Simulation summary

r2SCAN gives ordered AlP0.75As0.25 (P-4m2, no. 115) (under +1.5% of biaxial strain in the (001) plane) a theoretical largest spacing between adjacent energy levels near the Fermi level of 1.742 eV and a theoretical energy of the lowest unoccupied state relative to the highest occupied state of 1.742 eV.
AM05 predicts that the (100) surface of TiTaGeSi3 (C2) (8.4 Å film) has an E_vac − EF of 4.2 eV.
r2SCAN predicts that an ordered Si0.5Ge0.5(110) slab (Imm2, no. 44) (10.3 Å film, hydrogen-capped) has a z_max − z_min of the non-H nuclei in the slab of 7.965 Å and a smallest separation between two non-hydrogen atoms of 2.365 Å.
r²SCAN+D3(BJ) gives InAlAsP (Cm) a theoretical VBM–CBM gap of 1.6 eV.
PBE gives an ultrathin sheet of MoO2 an ionization potential of 6.6 eV.
PBEsol predicts that Zn2In2Se3S (P4/mmm) has a mean atomic volume of 21 Å³ per atom.
BLYP predicts that the neutral In_Mn defect in LiMn2InTe4 (I-42m, no. 121) (32-atom cell) (remark: doubtful: the moment doesn't fit the electron count, so bands are partly filled on this k-mesh) has a theoretical largest spacing between adjacent energy levels near the Fermi level of 0.654 eV and a theoretical energy of the lowest unoccupied state relative to the highest occupied state of 0.000 eV.
r²SCAN+D4 predicts that a CdBe4S3Se2(11-20) slab (R3m, no. 160) (5.4 Å film) (remark: doubtful: it includes the strain energy of another functional's geometry) has a γ_surf of 0.6 J/m2.
LDA predicts that an ultrathin sheet of tetradymite (Bi2Te2S) (1 layer) has a harmonic mean of the directional hole effective masses of 0.288 mₑ.
LDA predicts that PdNiGeSi (Pmc2_1, no. 26) has a formation energy of -0.5 eV atom⁻¹.
MACE-MPA-0 (machine-learned potential) predicts that Zn substituting for Co (site 2 of 3) in Cu3Co3S4Se2 (P3m1) (1 in 9) has an energy of substitution of -0.3 eV.
r²SCAN+rVV10 predicts that LaSiGeNbO8 (I-4m2, no. 119) (remark: doubtful) has a harmonic mean of the directional hole effective masses of 1.015 mₑ.
PBE gives a neutral Rb interstitial in RbMg2AsSe (I-4m2) (under -1% of biaxial strain in the (001) plane (on the ordered crystal's own axes), 25-atom cell) (remark: doubtful) a M_tot per cell of 0.094 μB and a largest on-site spin moment of 0.011 μB.
PBEsol gives InAlPSb (R3m) a lattice parameter a of 4.212 Å, a unit-cell parameter c of 21.07 Å, a volumetric mass density of 4.534 g/cm3, a mean nearest-neighbor separation of 2.553 Å and a minimum atomic pair distance r_min of 2.509 Å.
HSE06@PBE gives a SrTe2(001) slab (Pa-3, no. 205) (4.0 Å film) a CBM depth below vacuum of 2.8 eV.
LDA predicts that the (11-20) surface of PdNi (R-3m) (5.3 Å film) has a γ_surf of 2.5 J/m2.
As measured, bulk Si (diamond, Fd-3m) has a smallest direct gap of 3.3 eV (300 K). HSE06@PBE gives a 2H-Si(11-20) slab (9.6 Å film, hydrogen-capped) a theoretical Eg^dir of 2.262 eV.
PBEsol gives Si2CN4 (Aea2, no. 41) a mean atomic volume of 13 Å³ per atom.
WC gives an ordered Cs0.25K0.75Cl(11-20) slab (R-3m, no. 166) (4.6 Å film) an ionization potential of 5.7 eV.
HSE06@PBE gives an InGaAlP3(11-20) slab (P3m1, no. 156) (5.9 Å film) a CBM depth below vacuum of 4.7 eV.
HSE03 predicts that an In3Al2PAs4(010) slab (Cm, no. 8) (8.4 Å film) has a theoretical Eg^dir of 1.784 eV.
LDA predicts that a B4N3P(010) slab (Cm, no. 8) (4.1 Å film) has a CBM depth below vacuum of 4.9 eV.
PET-OMat-S (machine-learned potential) predicts that HfSn2N4 (P2_1/m, no. 11) has a mean atomic volume of 17 Å³ per atom.
PBEsol gives Mg6Zn2Te7I (Cm) (close pair) a minimum distance between the two iodine atoms of 6.118 Å.